* isolated slab with 5 metal-atom layers built from bulk ferroelectric Pca21 HfO<sub>2</sub> in the (111) orientation, biaxially strained by +3%, bare surfaces, polar axis [001]: r2SCAN+rVV10 (remark: not checked against measurements; includes the effect of the field from its faces' net charge) slab excess energy over the equally strained bulk, divided by the combined area of both faces 1.783 J m-2, energy relative to the unstrained bulk monoclinic (P21/c) phase 643.1 meV per cation
* Al1 N1 (space group P6<sub>3</sub>mc), Ge substituting for Al at the I2 intrinsic stacking fault on (0001), defect charge of +1: r²SCAN (remark: not checked against measurements) dopant segregation energy at the site closest to the fault plane, taken from the side of the polar fault with the lower dopant energy, negative values meaning segregation is favored 0.227 eV, dopant segregation energy at the most favorable site near the fault, taken from the side of the polar fault with the lower dopant energy, negative values meaning segregation is favored 0.003 eV
* diamond cubic Si (space group Fd-3m), Ge on Si's site next to Sn on Si's site, charge 0, atom: Sn with 3 Si at 2.53 Å and 1 Ge at 2.57 Å, part of the defect: r2SCAN ΔSCF (remark: such values missed their lab check, which had only other elements; one k-point can split like atoms by about 0.3 eV) Sn 3d BE shift referenced to the tin-on-silicon defect with charge 0 0.00 eV, initial-state Sn 3d binding-energy shift with respect to the Sn_Si defect with charge 0 0.01 eV, Sn 3d XPS shift due to final-state effects (referenced to tin substituting for silicon in the 0 charge state) -0.01 eV
* amorphous Al<sub>2</sub>O<sub>3</sub> with 7.2 OH groups/nm², C atom (in a molecule with no bond to the surface; bonded to 2 O and C) of intact adsorbed CF3COOH, surface concentration Γ = 0.90 nm⁻²: r2SCAN ΔSCF on r2SCAN+rVV10 geometries (remark: not checked against measurements; one small patch, and a learned potential made the glass; the surface is metastable, as it has a lower form; at best metastable, as a reacted form is lower; less sure, as electrons probably drifted into a level that the hole pulls down) C 1s core-level shift with respect to C bound to 2 O and another C in gaseous CF<sub>3</sub>COOH -1.70 eV, C 1s final-state shift vs. C with 2 O and one C as nearest neighbors in CF<sub>3</sub>COOH vapor -1.40 eV